Mg substituting for Ag in CsAgTeS3 (P21/c) (1 in 4) was studied in TASK (remark: doubtful), where its net magnetic moment of the simulation cell (spin only) equals 0.992 Bohr magnetons.

Within PBEsol, nitrogen substituting for oxygen (N_O) (next to 1 Mg and 2 Ni) in monoclinic Mg2Ni3O8 (#12) (1 of 16 replaced) is found to have a net magnetic moment of the simulation cell (spin only) of 1 Bohr magnetons and a largest local magnetic moment (spin contribution) of 0.618 Bohr magnetons.

Within r2SCAN, lithium substituting for germanium (Li_Ge) in scheelite-type ZrGeO4 (1 of 10 replaced) is found to have a net magnetic moment of the simulation cell (spin only) of 3 Bohr magnetons and a largest local magnetic moment (spin contribution) of 0.519 Bohr magnetons.

Within mBEEF, oxygen substituting for fluorine (O_F) in tetragonal K2PdF4 (#123) (1 of 16 replaced) is found to have a net magnetic moment of the simulation cell (spin only) of 1 Bohr magnetons and a largest local magnetic moment (spin contribution) of 0.558 Bohr magnetons.

Within HSE06, arsenic substituting for mercury (As_Hg) in stannite Cu2HgSnS4 (1 of 4 replaced) (remark: doubtful) is found to have a net magnetic moment of the simulation cell (spin only) of 0.250 Bohr magnetons and a largest local magnetic moment (spin contribution) of 0.044 Bohr magnetons.

Within r2SCAN, sodium substituting for magnesium (Na_Mg) in cubic Mg6TiO8 (#225) (1 of 24 replaced) is found to have a net magnetic moment of the simulation cell (spin only) of 0.999 Bohr magnetons and a largest local magnetic moment (spin contribution) of 0.079 Bohr magnetons.

Within r2SCAN+rVV10, Pt substituting for W in Ba2WO5 (Pnma) (1 in 4) is found to have a net magnetic moment of the simulation cell (spin only) of 2 Bohr magnetons and a largest local magnetic moment (spin contribution) of 0.645 Bohr magnetons.

Within r2SCAN+rVV10, chromium substituting for cobalt (Cr_Co) in trigonal CoPtF6 (#163) (with 25% chromium) is found to have a net magnetic moment of the simulation cell (spin only) of 11 Bohr magnetons and a largest local magnetic moment (spin contribution) of 2.688 Bohr magnetons.

Within PBEsol, silver substituting for cadmium (Ag_Cd) (next to 4 S) in monoclinic CdZn2S2Se (#8) (1 of 6 replaced) (remark: doubtful) is found to have a net magnetic moment of the simulation cell (spin only) of 0.161 Bohr magnetons and a largest local magnetic moment (spin contribution) of 0.025 Bohr magnetons.

Tellurium substituting for gallium (Te_Ga) in α-GaN (1 of 18 replaced) was studied in optB86b-vdW, where its net magnetic moment of the simulation cell (spin only) equals 0.924 Bohr magnetons and its largest local magnetic moment (spin contribution) equals 0.222 Bohr magnetons.

Neutral antisite lead on the gallium sublattice (Pb_Ga) (site 1 of 2) in rhombohedral Ga2PbBr6 (#146) (supercell of 36 atoms) was studied in r2SCAN+rVV10, where its net magnetic moment of the simulation cell (spin only) equals 1 Bohr magnetons and its largest local magnetic moment (spin contribution) equals 0.342 Bohr magnetons.

Within HSE12s, a neutral Zr interstitial in LiZrMn2Se6 (P-3m1) (30-atom cell) is found to have a net magnetic moment of the simulation cell (spin only) of 24.57 Bohr magnetons and a largest local magnetic moment (spin contribution) of 4.490 Bohr magnetons.

Within DD-RSH-CAM, neutral antisite hafnium on the aluminum sublattice (Hf_Al) in cubic HfAuAl (#216) (supercell of 48 atoms) is found to have a net magnetic moment of the simulation cell (spin only) of 1 Bohr magnetons and a largest local magnetic moment (spin contribution) of 0.459 Bohr magnetons.

Within HSE06, magnesium substituting for bismuth (Mg_Bi) in a sheet of BiSb3S3Te3 (1 of 4 replaced) (remark: doubtful) is found to have a net magnetic moment of the simulation cell (spin only) of 1 Bohr magnetons.

A neutral zinc-site vacancy (V_Zn) (site 1 of 2) in monoclinic Mg3Zn4O7 (#12) (supercell of 42 atoms) was studied in mBEEF, where its net magnetic moment of the simulation cell (spin only) equals 2 Bohr magnetons and its largest local magnetic moment (spin contribution) equals 0.196 Bohr magnetons.

Within r2SCAN, aluminum substituting for manganese (Al_Mn) in cubic MnGa4 (#229) (1 of 8 replaced) (remark: doubtful) is found to have a net magnetic moment of the simulation cell (spin only) of 1.176 Bohr magnetons.

Within r2SCAN, Ti substituting for V (site 2 of 3) in Ba5V5O14 (P-3m1) (1 in 5) is found to have a net magnetic moment of the simulation cell (spin only) of 6 Bohr magnetons and a largest local magnetic moment (spin contribution) of 1.740 Bohr magnetons.

Within r2SCAN, neutral antisite niobium on the tin sublattice (Nb_Sn) (4-fold site) in tetragonal Nb4Pt5Sn5 (#82) (supercell of 28 atoms) is found to have a net magnetic moment of the simulation cell (spin only) of 1 Bohr magnetons and a largest local magnetic moment (spin contribution) of 0.387 Bohr magnetons.

Within PBEsol+D3, mercury substituting for aluminum (Hg_Al) (site 1 of 2) in monoclinic SrAl4O7 (#15) (1 of 16 replaced) is found to have a net magnetic moment of the simulation cell (spin only) of 1 Bohr magnetons and a largest local magnetic moment (spin contribution) of 0.199 Bohr magnetons.

Ga substituting for Fe in LiFePO4 (Cmcm) (1 in 4) was studied in r2SCAN, where its net magnetic moment of the simulation cell (spin only) equals 11 Bohr magnetons and its largest local magnetic moment (spin contribution) equals 3.434 Bohr magnetons.

Within r2SCAN, a neutral Ga vacancy (site 1 of 2) in Zn3Ga2Ge3N8 (P-4) (32-atom cell) is found to have a net magnetic moment of the simulation cell (spin only) of 3 Bohr magnetons and a largest local magnetic moment (spin contribution) of 0.539 Bohr magnetons.

Neutral interstitial hydrogen (H_i) in trigonal BaCoO2 (#152) (supercell of 36 atoms) was studied in vdW-DF2, where its net magnetic moment of the simulation cell (spin only) equals 26 Bohr magnetons and its largest local magnetic moment (spin contribution) equals 2.497 Bohr magnetons.

Within PBEsol+SOC, gadolinium substituting for cadmium (Gd_Cd) in černýite (Cu2CdSnS4) (1 of 4 replaced) (remark: doubtful) is found to have a net magnetic moment of the simulation cell (spin only) of 6.648 Bohr magnetons, a largest local magnetic moment (spin contribution) of 6.652 Bohr magnetons and a magnitude of the largest atomic orbital magnetic moment of 0.155 Bohr magnetons.

Within optPBE-vdW, silicon substituting for germanium (Si_Ge) in rhombohedral CrRuFeGe (#160) (1 of 8 replaced) is found to have a net magnetic moment of the simulation cell (spin only) of 0.001 Bohr magnetons and a largest local magnetic moment (spin contribution) of 2.074 Bohr magnetons.